Calculated properties

| Compound | Symmetry | Case | Theory | Remark | Result |
|---|---|---|---|---|---|
| HfS2TaTe2 | - | 2D sheet | DFT (r2SCAN) | - | lattice constant a 3.650 Å; lattice constant b 6.340 Å; mean distance to the nearest neighbour 2.599 Å; height between the outermost atoms 3.780 Å; shortest distance from Te to its first shell of neighbours 2.817 Å; longest distance from Te to its first shell of neighbours 2.866 Å |
| Sc3V3Bi2 | Amm2 | - | DFT (PBE) | doubtful | lattice constant a 4.884 Å; lattice constant b 6.223 Å; lattice constant c 10.53 Å; density 7.321 g/cm³; mean distance to the nearest neighbour 2.763 Å; shortest distance from Sc to its first shell of neighbours 2.927 Å |